Calculations on a random alloy of Cd0.75Rh0.25Se (space group P63mc) with r2SCAN+rVV10 (remark: The cell didn't keep the structure that is given, since its atoms lie 0.40 Å (rms) from their sites, so its values are those of a distorted form; One of its two starts of the spins gave no result, and may have been far lower, so its energies are only upper limits) yield a mean lengths of the given structures bonds (Cd–Se) of 2.65 Å and a mean lengths of the given structures bonds (Rh–Se) of 2.43 Å.
Calculations on a disordered solid solution of Pb0.5La0.5Se (space group Fm-3m) with r2SCAN+rVV10 (remark: The cell didn't keep the structure that is given, since its atoms moved up to 1.4 Å from their sites, so its values are those of a distorted form) yield a mean lengths of the given structures bonds (Pb–Se) of 3.24 Å and a mean lengths of the given structures bonds (La–Se) of 3.08 Å.
With DFT-r2SCAN, we obtain for a random alloy of Y5Ge2Sn2 (space group Cmce) (remark: The cell didn't keep the structure that is given, since it was strained by 5%, so its values are those of a distorted form) a mean lengths of the given structures bonds (Y–Ge) of 3.07 Å, a mean lengths of the given structures bonds (Y–Sn) of 3.19 Å, a mean lengths of the given structures bonds (Ge–Ge) of 3.18 Å, a mean lengths of the given structures bonds (Ge–Sn) of 3.06 Å and a mean lengths of the given structures bonds (Sn–Sn) of 2.94 Å.
With DFT-r2SCAN, we obtain for a disordered solid solution of Al3.5Bi0.5C3 (space group R-3m) (remark: The cell didn't keep the structure that is given, since its atoms moved up to 0.9 Å from their sites, so its values are those of a distorted form) a mean lengths of the given structures bonds (Al–C) of 2.07 Å and a mean lengths of the given structures bonds (Bi–C) of 2.42 Å.
Calculations on a random alloy of Ta0.25Au0.75 (space group Im-3m) with DFT-r2SCAN (remark: The cell didn't keep the structure that is given, since its atoms lie 0.41 Å (rms) from their sites and it was strained by 12%, so its values are those of a distorted form) yield a mean lengths of the given structures bonds (Ta–Ta) of 2.89 Å, a mean lengths of the given structures bonds (Ta–Au) of 2.89 Å and a mean lengths of the given structures bonds (Au–Au) of 2.92 Å.
Calculations on a disordered solid solution of V0.5Ti0.5O2 (space group Pmma) with r2SCAN+U (remark: The cell didn't keep the structure that is given, since the atoms of one kind of site moved 0.16 Å together, so its values are those of a distorted form) yield a mean lengths of the given structures bonds (V–O) of 1.94 Å and a mean lengths of the given structures bonds (Ti–O) of 1.96 Å.
Calculations on a disordered solid solution of FeSi0.233Rh0.767 (space group Pm-3m) with DFT-r2SCAN (remark: The cell didn't keep the structure that is given, since its atoms moved up to 1.5 Å from their sites and it was strained by 24%, so its values are those of a distorted form) yield a mean lengths of the given structures bonds (Fe–Si) of 2.78 Å and a mean lengths of the given structures bonds (Fe–Rh) of 2.78 Å.
Calculations on a disordered solid solution of (Al0.625As0.375)2O3 (space group R-3c) with DFT-r2SCAN (remark: The cell didn't keep the structure that is given, since its atoms moved up to 2.1 Å from their sites, so its values are those of a distorted form; The semilocal gap was 0.09 eV narrower at other k-points than at the end members' valleys, so the gap is too wide by about that) yield a mean lengths of the given structures bonds (Al–O) of 1.86 Å and a mean lengths of the given structures bonds (As–O) of 1.84 Å.